According to hybrid DFT (HSE06), an O vacancy holding one H in amorphous SnO2 (remark: a learned potential made the glass; not checked against measurements; leaves out levels buried in the valence band; some of its traps are shallow in r2SCAN, and may ionise in a larger cell) has a site-to-site spread (SD) of the occupied defect Kohn-Sham eigenvalue, charge state -1 of 0.46 eV.